Calculated properties

- Ga1 Ge1 Sb1 Se1 in #156: HSE06 hybrid DFT calculated band gap of the monolayer 1.29 eV
- Ge1 S1 Sb1 in #52: HSE06 hybrid DFT calculated band gap of the monolayer 2.77 eV
- C12H10Cu3N36O2 in #2: HSE06 hybrid DFT calculated band gap of the monolayer 3.25 eV
- Pt3TeS8 in R-3m: HSE06 hybrid DFT calculated band gap of the monolayer 1.06 eV